DFT results

[r2SCAN+rVV10] slab model of the orthorhombic Pca21 ZrO2 (011) surface (free-standing, 8 cation layers), c-axis polarization, 38 Å² cell, 2 H2O added to each surface, 1 H⁺ relocated from the positively poled to the negatively poled surface (remark: not checked against measurements): effective coordination number (ECoN) of cation layer 7 from the positive polar face = 6.7, effective coordination number (ECoN) of cation layer 8 from the positive polar face = 6.2